Calculated properties

Y4Hf2ZrO12 (P1)
functional: GGA-PBEsol
energy of mixing ΔE_mix (reference states: Y4Zr3O12 and Y4Hf3O12, both in space group P-1): -1.439 meV atom⁻¹